formula & space group & system & theory & remark & result \\
\hline
MgLaAuAl & F-43m & neutral La-on-Al antisite, 32-atom cell & revPBE & - & density of states within about 0.4 eV of the Fermi level 0.508 states/eV per atom \\
TaNbN & Cm & - & r²SCAN & doubtful: the average over energy may be far from the value at the Fermi level itself, and can even change the other way & density of states within about 0.4 eV of the Fermi level 0.356 states/eV per atom \\
monoclinic Hf$_2$CoNiPt$_2$Si$_4$ & #8 & - & PBE & - & density of states within about 0.4 eV of the Fermi level 0.562 states/eV per atom \\
W2TaMo & Ama2 & - & MS2 & - & density of states within about 0.4 eV of the Fermi level 0.694 states/eV per atom \\
hexagonal Hf$_6$FeSb$_2$ & #189 & - & PBEsol & - & density of states within about 0.4 eV of the Fermi level 0.785 states/eV per atom \\
Ag (metallic silver) & - & Pt$_\text{Ag}$, sublattice concentration 1/27 & PBEsol & doubtful & density of states within about 0.4 eV of the Fermi level 0.238 states/eV per atom \\
monoclinic TiTaSi$_4$ & #12 & - & r²SCAN & - & density of states within about 0.4 eV of the Fermi level 0.373 states/eV per atom \\
Zr3WMo2N6 & R3 & Hf substituting for Zr (site 2 of 3), 16.7% Hf & r2SCAN+SOC & - & density of states within about 0.4 eV of the Fermi level 0.248 states/eV per atom \\
NbAl & Cmmm & Zn substituting for Al (site 2 of 2), 16.7% Zn & WC & - & density of states within about 0.4 eV of the Fermi level 0.544 states/eV per atom \\
monoclinic Ti$_5$CN$_4$ & #12 & - & WC & - & density of states within about 0.4 eV of the Fermi level 0.355 states/eV per atom \\
orthorhombic platinum monosilicide & - & Au$_\text{Pt}$, sublattice concentration 1/16 & LDA & - & density of states within about 0.4 eV of the Fermi level 0.255 states/eV per atom \\
δ′-niobium(III) nitride & - & neutral N$_\text{i}$, periodic cell with 36 atoms & r²SCAN & - & density of states within about 0.4 eV of the Fermi level 0.177 states/eV per atom \\
cubic Ti (titanium) & #225 & neutral V$_\text{Ti}$, periodic cell with 27 atoms & r²SCAN & - & density of states within about 0.4 eV of the Fermi level 1.496 states/eV per atom \\
Pd5PtZnAl & P4/mmm & - & PBEsol & - & density of states within about 0.4 eV of the Fermi level 0.775 states/eV per atom; energy of mixing from Pt6ZnAl and Pd6ZnAl in the P4/mmm structure -4.062 meV/atom \\
tetragonal ordered Hf$_{0.5}$Zr$_{0.5}$C & #123 & N$_\text{C}$ (next to 2 Hf and 4 Zr), sublattice concentration 1/16 & r²SCAN & - & density of states within about 0.4 eV of the Fermi level 0.130 states/eV per atom \\
trigonal In$_3$SbBi$_2$ & #156 & Ge$_\text{In}$ (next to 1 Bi and 3 Sb), 16.7% Ge doping & revPBE+D3 & - & density of states within about 0.4 eV of the Fermi level 0.170 states/eV per atom \\